First-principles data

Formula  Case  Method  Remark  Result
interstitial H near the interface of SiO2 on relaxed Si0.5Ge0.5(001)  a-SiO₂, 1.0 Å from interface 2, bonding 1 Ge + 1 Si (charge +1) / 1 Si (charge -1)  r2SCAN meta-GGA  one site in one model; the same calculation in HSE06 missed its lab check  defect transition level (+1/-1) above EV of Si₀.₅Ge₀.₅ 0.33 eV
Si dangling bond (backed by one Ge, one O and one Si) with As in place of the Si near the interface of HfO2/SiO2 on Si0.5Ge0.5(001) strained to Si  depth 0.6 Å in Si₀.₅Ge₀.₅ from interface 1, upper Si₀.₅Ge₀.₅(001)/SiO₂ interface  HSE06 hybrid DFT  one site in one model; a metastable level; this method missed its lab check  defect transition level (-1/-2) above EV of Si₀.₅Ge₀.₅ 0.74 eV